Computed values

| Compound | Space group | Functional | Formation energy from the elements [eV/atom] |
|---|---|---|---|
| SrCuO | Cmcm | DFT-r2SCAN | -2.0 |
| CaIr₅Si₃ | #176 | DFT-r2SCAN | -0.8 |
| MgVBe2 | Pmm2 | DFT-r2SCAN | 0.0 |
| Al₂Ti₃O₅ | #15 | r2SCAN+U | -2.6 |
| AsO | #14 | r2SCAN+rVV10 | -0.9 |
| Ta₂Zn₄N | #166 | DFT-r2SCAN | -0.3 |
| TiW₂O₇ | #4 | r2SCAN+U+rVV10 | -2.5 |
| Na₂V₃O₇ | #12 | DFT-r2SCAN | -2.5 |
| Cr₆Ru | #166 | DFT-r2SCAN | 0.1 |
| SrP₂Se₆ | #65 | DFT-r2SCAN | -0.5 |
| ScCo₆Ga₆ | #71 | DFT-PBEsol | -0.4 |
| Zn₃O | #26 | DFT-r2SCAN | -0.8 |
| MgPtAl | #194 | DFT-r2SCAN | -0.9 |
| BaLa₂Ge₅ | #43 | DFT-HSE06 | -0.7 |
| Mo₁₉O₄₉ | #1 | r2SCAN+U | -1.9 |
| CoMn₂O₅ | #4 | r2SCAN+U | -1.7 |
| La4FeCo2NiSi4 | P-42m | DFT-r2SCAN | -0.6 |
| Ba₂RuO₃N | #71 | DFT-r2SCAN | -1.8 |
| LaMg₂AsS₅ | #2 | r2SCAN+rVV10 | -1.5 |
| MgRu₂Se₅ | #36 | r2SCAN+rVV10 | -0.7 |
| Cs₂KScF₆ | #225 | DFT-r2SCAN | -3.6 |
| MoMn3AlAs4 | P3m1 | r2SCAN+rVV10 | -0.3 |
| MoGe2P6 | P-1 | r2SCAN+rVV10 | -0.1 |
| P2S7 | P21/c | r2SCAN+rVV10 | -0.2 |